When BaPtN (space group P4₂/mmc, No. 131) is calculated with DFT (r2SCAN), the heat of formation is -0.8 eV atom⁻¹.